According to r2SCAN, substitutional N at the O site in low-density amorphous InGaZnO<sub>4</sub> (ρ = 5.53 g/cm³) (fourfold O site in the pristine host, with Ga at 1.88 Å and Zn at 1.96, 2.03 and 2.12 Å) (remark: a learned potential made the glass; not checked against measurements, and a related check on crystals missed; a single hole may be bound too weakly; one site in one model; includes a lasting rearrangement of the glass) has an effective correlation energy U of -0.45 eV.